Crystal	Space group	System	Functional	Result
monoclinic Pt3TaSe8	C2/m, No. 12	-	HSE06+D3(BJ)	ΔH_f -0.49 eV per atom
cubic Fe4ReV	F-43m, No. 216	+1% (001) biaxial strain	PBEsol+DMFT	largest local d moment surviving at long times in the paramagnet 0.659 μ_B; highest instantaneous on-site magnetic moment of the d electrons 1.904 μ_B; m*/m_band 1.759
monoclinic NiCo3Ru2	Pm, No. 6	under an applied pressure of 1.5 GPa	DFT (r2SCAN)	longest Ni bond length in the first coordination shell 2.625 Å; (V − V_0)/V_0 -0.603 %
tetragonal ZnSc2YN	P4/mmm, No. 123	-	HISS	cell volume per atom 18.5 Å^3/atom